1. HfTiO4 (P21212): HSE06 calculated E_g 4.37 eV [experiment: HfTiO4 (orthorhombic, Pbcn): optical gap = 3.42 eV (film, annealed, indirect allowed transition, XPS Hf:Ti 0.38:0.62, optical absorption)]
2. intermetallic PdNi (10-10) surface (R-3m), 6.1 Å thin film: PW91 DOS within ~0.2 eV of E_F 1.626 states/eV per atom, spin polarisation near the Fermi level -71.64 %, largest local spin magnetic moment μ_spin 0.852 μ_B
3. Nb2C (niobium carbide) (Pnma), (100) surface plane, 21.7 Å thin film: RPBE DOS within ~0.2 eV of E_F 0.484 states/eV per atom
4. TaNb2C3 (tantalum niobium carbide) (P-3m1), (10-10) surface plane, 10.9 Å thin film: PBEsol surface energy σ 3.51 J/m^2
5. intermetallic Au6Ag (001) surface (C2/m), 6.4 Å thin film: PBEsol surface energy σ 1.23 J/m^2
6. Sn2TiSiO8 (Pm): GW (G0W0@PBE) calculated E_g 3.12 eV
7. ordered YHfZr1.5Ti0.5 (Fmm2): PBE ΔH_f 0.11 eV per atom
8. ordered Hf0.75Zr0.25C (Pmmm): r2SCAN+SOC DOS within ~0.4 eV of E_F 0.122 states/eV per atom